First-principles data

bare Ru(0001) versus β-Si3N4(0001) with 6.0 Cl and 6.0 NH per nm², initial uptake of bis(cyclopentadienyl)ruthenium with no inhibitor, at 10 Pa precursor
functional: transition-state theory on rev-vdW-DF2//r2SCAN+rVV10 (no better than guessing on published processes)
remark: this method missed its lab check on sticking probabilities; first steps on ideal surfaces, not a film's selectivity; this approach missed its lab check on selectivity; uptake on Ru(0001) may be too high; uptake on chlorinated Si3N4 may be too high
log10 of the uptake rate on Ru(0001) over that on chlorinated Si3N4 (150 °C): 54.5
log10 of the uptake rate on Ru(0001) over that on chlorinated Si3N4 (250 °C): 44.8
log10 of the uptake rate on Ru(0001) over that on chlorinated Si3N4 (350 °C): 38.1